Calculated properties

r2SCAN meta-GGA predicts that ordered Mg$_{0.5}$Zn$_{0.5}$S [Cm] (temperature: 300 K) has a κ$_{L}$,a of 14 W m-1 K-1, a κ$_{lat}$ (b axis) of 16 W m-1 K-1 and a lattice part of the thermal conductivity along c of 12 W m-1 K-1.
r²SCAN + SOC predicts that p-type transport in huntite-type yttrium aluminium borate (remark: The holes are so heavy that they may hop rather than move in bands, which the calculation assumes) has a S at carrier concentration 1e+18 cm⁻³ and T = 600 K of 892 μV/K, a S at carrier concentration 1e+19 cm⁻³ and T = 600 K of 694 μV/K, a S at carrier concentration 1e+20 cm⁻³ and T = 600 K of 496 μV/K and a S at carrier concentration 1e+21 cm⁻³ and T = 600 K of 303 μV/K.
r2SCAN meta-GGA gives AgZn$_{2}$AlS$_{4}$ [I$\bar{4}$2m] a slope of the VB edge energy vs. temperature at room temperature in a fixed cell of 0.20 meV/K, a ZPR_v at fixed lattice constants of 72 meV and an electron–phonon renormalisation of the valence band maximum at room temperature with fixed lattice parameters of 104 meV.
r2SCAN meta-GGA predicts that Bi4Ti3O12 [Pc] (remark: signs depend on the cell's orientation) has a piezoelectric modulus d$_{31}$ of 4.8 pC/N, a piezoelectric modulus d$_{32}$ of -17.5 pC/N, a piezoelectric modulus d$_{33}$ of -33.2 pC/N and a piezoelectric modulus d$_{35}$ of 4.6 pC/N.